Calculated properties

When body-centered cubic zirconium is calculated with PET-OMAD-S (machine-learned potential), the energy with respect to the hexagonal close-packed structure is 61.10 meV per atom.